tetragonal Ba1 Cl2 Hg2 O2 (space group P4/mbm) / HSE06 hybrid DFT / calculated E$_g$ 3.03 eV
orthorhombic Ca2 Pd1 Sr1 (space group Cmcm) / r2SCAN meta-GGA / calculated E$_g$ 0.00 eV
rhombohedral As2 Cd2 K1 P1 Zn2 (space group R$\bar{3}$m) / HSE06 hybrid DFT / calculated E$_g$ 0.91 eV
monoclinic Al1 Te2 (space group C2/m) / HSE06 hybrid DFT / calculated E$_g$ 0.86 eV
ReSi2O3(PO4)3 (space group P-1) / r2SCAN meta-GGA / calculated E$_g$ 2.62 eV
triclinic C$_{10}$H$_{10}$N$_4$O (space group P$\bar{1}$) / HSE06 hybrid DFT / calculated E$_g$ 3.84 eV
trigonal Al1 F6 In1 Sr1 (space group P312) / HSE06 hybrid DFT / calculated E$_g$ 5.06 eV
tetragonal Bi1 Cr2 Pd9 (space group P4/mmm) / r2SCAN meta-GGA / calculated E$_g$ 0.00 eV